{"formula": "silicon (111) surface, initially bare with a (2×2) adatom and rest-atom structure, with 7.8 × 10¹⁴ F atoms/cm² adsorbed", "case": "periodic surface cell, 1.53 nm² in area", "xc": "r2SCAN+rVV10", "remark": "a rebuilt layer, which a real surface needn't reach", "mean Bader charge of added F bonded to 1 Si [e]": -0.87, "mean F-Si bond distance for added F coordinated to 1 Si [Å]": 1.599}
{"formula": "H-capped Ge(100)-(2×1) dimer surface, one H per dimer atom, after Cl substitution of 6.3 H per square nanometre", "case": "periodic surface cell, 1.28 nm² in area", "xc": "r2SCAN+rVV10", "mean Bader charge of added Cl bonded to 1 Ge [e]": -0.51, "mean Cl-Ge bond distance for added Cl coordinated to 1 Ge [Å]": 2.150}
{"formula": "OH-terminated MgO(111) (initial bridging hydroxyl density 13.1 nm⁻²) with HCl adsorbed at a coverage of 4.4 nm⁻²", "case": "periodic surface cell, 0.92 nm² in area", "xc": "r2SCAN+rVV10", "remark": "a rebuilt layer, which a real surface needn't reach", "mean Bader charge of added Cl bonded to 3 Mg [e]": -0.86, "mean Cl-Mg bond distance for added Cl coordinated to 3 Mg [Å]": 2.527}
{"formula": "diamond(111), with one H on each top C atom, after adsorbing 2.3 H per nm²", "case": "0.88 nm² cell", "xc": "r2SCAN+rVV10", "remark": "a rebuilt layer, which a real surface needn't reach", "mean Bader charge of added H bonded to 1 C [e]": -0.01, "mean H-C bond distance for added H coordinated to 1 C [Å]": 1.069}
{"formula": "initially unmodified, bare monoclinic WO3(001) in which 5.5 O per square nanometre have each given way to 2 F", "case": "periodic surface cell, 1.08 nm² in area", "xc": "r2SCAN+rVV10", "remark": "a rebuilt layer, which a real surface needn't reach", "mean Bader charge of added F bonded to 1 W [e]": -0.60, "mean F-W bond distance for added F coordinated to 1 W [Å]": 1.855}
{"formula": "Rh(100) surface carrying 7.0 adsorbed hydrogen atoms per nm², with no termination before adsorption", "case": "periodic surface cell, 1.15 nm² in area", "xc": "r2SCAN+rVV10", "remark": "its electronic state is in doubt", "mean Bader charge of added H bonded to 2 Rh [e]": -0.16, "mean H-Rh bond distance for added H coordinated to 2 Rh [Å]": 1.752}
{"formula": "(0001) surface of GaN, three quarters of its topmost gallium atoms capped by NH2 and the remainder by NH3, following adsorption of 7.6 HCl per square nanometer", "case": "periodic surface cell, 1.05 nm² in area", "xc": "r2SCAN+rVV10", "remark": "a rebuilt layer, which a real surface needn't reach; the polar slab has an unscreened field", "mean Bader charge (added Cl held by hydrogen bonds alone) [e]": -0.78}
{"formula": "initially bare tetragonal SrTiO3(001), SrO-ended, after adsorbing 2.5 HBr per nm²", "case": "1.21 nm² cell", "xc": "r2SCAN+rVV10", "mean Bader charge of added Br bonded to 2 Sr [e]": -0.78, "mean Br-Sr bond distance for added Br coordinated to 2 Sr [Å]": 3.107}